DFT results

Crystal; Symmetry; System; observed; Functional; Remark; Result
α-quartz GeO2; P3121; Ni substituting for Ge, 1 in 9; undoped GeO2 (hexagonal, quartz type, P3121): band gap = 6.6 eV; r2SCAN+rVV10; -; "calculated widest gap near the Fermi level 1.416 eV; calculated gap between filled and empty levels 0.534 eV"
Cu2GeSeTe2; Cmc21, orthorhombic; -; -; HSEsol; doubtful; "calculated widest gap near the Fermi level 0.473 eV; calculated gap between filled and empty levels 0.473 eV"
L12 Ir3Ti; -; tungsten atom occupying an iridium lattice site, site fraction 1/24; -; r2SCAN+SOC; -; density of states within about 0.4 eV of the Fermi level 0.670 states/eV per atom
Zr5Ge3; Fmmm; Si substituting for Ge (9-fold site), 1 in 12; -; r2SCAN; -; density of states within about 0.4 eV of the Fermi level 0.860 states/eV per atom
HgMgAs; P-1, triclinic; -; -; r2SCAN; -; volume 26.4 Å³ per atom
SrCuInS3; Cmcm; I substituting for S (5-fold site), 1 in 18; -; HSE06; -; "calculated widest gap near the Fermi level 1.320 eV; calculated gap between filled and empty levels 0.000 eV"
LiK2Sb; Cmcm, orthorhombic; zinc atom occupying a lithium lattice site, site fraction 1/8; -; LDA; doubtful: it includes the strain energy of another functional's geometry; substitution energy 1.40 eV
Al2InNP2; I-4m2, tetragonal; (100)-oriented surface, film thickness 7.5 Å; -; HSE06; -; electron affinity 3.87 eV
SnAu2BaS4; I222, orthorhombic; -; -; PBEsol; -; mean electron mass 0.40 electron masses
silver fluoride (AgF); P63/mmc, hexagonal; (10-10)-oriented surface, film thickness 5.3 Å; -; HSE12; doubtful: the cell's symmetry or starting geometry may have kept it from a lower structure; ionization potential 7.07 eV
Mn11Si5; Pm-3m, cubic; -; -; r2SCAN; -; "density of states within about 0.4 eV of the Fermi level 0.606 states/eV per atom; spin polarisation near the Fermi level -54.82 %; largest spin moment on one atom 1.756 μB"
cubic Y2O3; Ia-3; W substituting for Y (site 2 of 2), 1 in 16; -; r2SCAN; -; net spin moment of the cell 3 μB